Ba2SeTe in P4/mmm, (110) surface, 10.1 Å film by PBEsol → ionization potential (IP) 4.33 eV
Cs2NiH4 in I4/mmm, (100) surface, 9.1 Å film by r2SCAN → conduction band minimum below the vacuum level 1.61 eV
Pt1 Rh2 Ru1 in P4mm by PBEsol → lowest optical-branch frequency at the BZ center (negative for an imaginary mode) 117.3 cm-1
Se8 Sn1 Ta1 Zr2, neutral Ta on the Zr site (site 1 of 2) in a sheet, 36-atom simulation cell, with respect to the elemental phases by r2SCAN → E$_{form}$ 1.92 eV
C5 Hf6 O1 in C2/m, (010) surface, film thickness 9.8 Å by HSE06 → calculated band gap 0.00 eV
Engel's salt (KMgH$_{9}$C$_{2}$O$_{10}$), neutral native H interstitial, 46-atom supercell by r2SCAN (remark: doubtful: differences from other cells or methods may come from unequal k-meshes, smearings or other settings) → largest on-site spin moment 0.373 μB
Pd1 Si1 Sr1 in P2$_{1}$3, Ag incorporated on the Pd sublattice, 1 in every 16 substituted by r2SCAN → unit-cell parameter a 6.537 Å, mean distance between the dopant and its 3 nearest neighbours 2.460 Å, ΔV/V (per-atom volumes) 0.442 %
Mg3Y3IrZn2 in P31m, neutral Zn-on-Y antisite, 27-atom cell by PBEsol → average DOS within approximately ±0.4 eV of the Fermi level 0.830 states/eV per atom